First-principles data

With rev-vdW-DF2, we obtain for MgZn4Se2Te3 (space group #160) an effective mass of electrons of 0.10 m_0.

Calculations on CdSiF6 (space group R-3) with WC yield an effective mass of electrons of 0.60 m_0.